DFT results

body-centered tetragonal In(110) deposited on hexagonal TiSe(101̄0); r2SCAN+rVV10; ideal work of separation 0.951 J/m²; minimum interfacial distance 2.96 Å; contact potential 0.152 eV
rhombohedral LaCuO₂(112̄0) deposited on triclinic In₄Sn₃O₁₂(001); r2SCAN+rVV10; ideal work of separation 1.50 J/m²; minimum interfacial distance 2.13 Å; interfacial dipole shift -2.05 eV
rhombohedral KPrS₂(101̄4) deposited on cubic InP(110); r2SCAN+rVV10; ideal work of separation 0.602 J/m²; minimum interfacial distance 2.65 Å; interfacial dipole shift -1.33 eV
I41/a CaMoO4(001) on R-3m SnSb2Te4(0001); r2SCAN+rVV10; ideal work of separation 0.277 J/m²; minimum interfacial distance 3.15 Å; interfacial dipole shift 0.259 eV
cubic NaBr(110) deposited on cubic BaSnO₃(110), lattice match 3; r2SCAN+rVV10; ideal work of separation 1.01 J/m²; minimum interfacial distance 2.13 Å; interfacial dipole shift -1.25 eV
trigonal SrMg₂As₂(0001) deposited on rhombohedral YOF(0001), lattice match 3; r2SCAN+rVV10; ideal work of separation 0.431 J/m²; minimum interfacial distance 2.05 Å; interfacial dipole shift 0.903 eV
cubic Ca(100) deposited on fcc Pt(100); r2SCAN+rVV10; ideal work of separation 3.79 J/m²; minimum interfacial distance 2.88 Å; contact potential -2.95 eV
Pnma Sr2Sn(001) on F-43m ZnS(100); r2SCAN+rVV10; ideal work of separation 1.38 J/m²; minimum interfacial distance 2.53 Å; interfacial dipole shift -1.74 eV